- CsICl2 (11-20) surface [R-3m, rhombohedral], 6.0 Å film: PBEsol calculated band gap 2.29 eV
- wurtzite AlP (11-20) surface [P63mc, hexagonal], 5.8 Å film: PBE+D3 electron affinity 4.37 eV
- Ag (001) surface, 4.1 Å film: SCC-DFTB (tight binding) surface energy 1.22 J/m2; vs lab value: Ag (Fm-3m): mean surface energy = 1.14 J/m²
- In2PAs [R3m]: PBE+D3(BJ) (remark: doubtful: it includes the strain energy of another functional's geometry) formation energy -0.19 eV/atom
- W14TaMo [I-42m, tetragonal]: PBE+SOC (remark: doubtful: it includes the strain energy of another functional's geometry) energy of mixing from W7Mo and W7Ta in the P-4m2 structure -6.438 meV/atom
- GeSb2Te4, Bi_Sb center (site 1 of 2) in a sheet, 1 in 8: r2SCAN lattice constant a 4.254 Å, height between the outermost atoms 11.18 Å, mean distance from the doped site to its 6 nearest neighbours 3.133 Å, change in area per atom 0.451 %
- Bi3SbTe6, neutral Te vacancy (site 1 of 6) in a sheet, 20-atom cell: HSE06@PBE ionization energy 4.87 eV
- GeSi2N4 [Pm], S substituting for N (site 6 of 8), 1 in 16: HSE06 calculated widest gap near the Fermi level 1.653 eV, calculated gap between filled and empty levels 1.114 eV, net spin moment of the cell 0.998 μB, largest spin moment on one atom 0.235 μB
- Al3GaTe2SeS [P3m1, trigonal]: PBE+D3(BJ) hole mass (harmonic mean over directions) 0.281 m_e, energy of mixing from Ga4Te2SeS and Al4Te2SeS in the P3m1 structure -21.68 meV/atom
- CoPdSi2 (100) surface [P21, monoclinic], 9.2 Å film: r2SCAN (remark: doubtful: it includes the strain energy of another functional's geometry) surface energy 0.92 J/m2
- In2TeSe, sheet: r2SCAN+D3(BJ) (remark: doubtful) electron affinity 4.06 eV
- Mg2SnO4 (010) surface [Pbam, orthorhombic], 14.7 Å film: rigid-ion Morse (force field) surface energy 1.22 J/m2
- GaSb (110) surface, 17.6 Å film: PBE surface energy 0.45 J/m2
- Mg17La2 [P63/mmc, hexagonal], V_La^{0} center (18-fold site), 38-atom cell: PBE mean outward shift of the defect site's first shell of neighbours 0.024 Å, largest shift of a host atom 0.158 Å
- NiGe (010) surface [Pmmn, orthorhombic], 10.1 Å film: PBE surface energy 1.08 J/m2
- 1T-TiSe2 [P-3m1], sheet, 1 layer: WC density of states within about 0.2 eV of the Fermi level 0.309 states/eV per atom
- HfPtSSe3 [Cm, monoclinic], atomically thin sheet, 1 layer: HSEsol calculated smallest direct gap 1.769 eV
- MgCdZn4O6 [Cm, monoclinic], Mg_Zn^{0} center (site 3 of 4), 24-atom cell, from the pure elements: PBE+D3(BJ) (remark: doubtful: it includes the strain energy of another functional's geometry) formation energy -2.60 eV
- Fe3Ni2, film with its surfaces parallel to the (001) planes, about 13 Å thick ({100} on the underlying tetragonal axes), with Pt for the outermost Ni: LDA net magnetic moment 1.68 μB/atom
- MgSiN2 (11-20) surface [R3m, rhombohedral], 9.3 Å film: PBE+D3(BJ) (remark: doubtful: it includes the strain energy of another functional's geometry) surface energy 1.29 J/m2
- In2GaAlP4 [Pmm2, orthorhombic]: GFN1-xTB (tight binding) volume 23.8 Å³/atom
- RuNiSi4 [P4/mmm, tetragonal], Si_Ni^{0} center, 24-atom cell, from the pure elements: RPBE (remark: doubtful: it includes the strain energy of another functional's geometry) formation energy 1.88 eV
- Ga4AlP2As3 (11-20) surface [R3m, rhombohedral], 5.9 Å film: r2SCAN ionization energy 5.41 eV
- Na4SSe [P4/mmm, tetragonal]: PBE calculated smallest direct gap 2.281 eV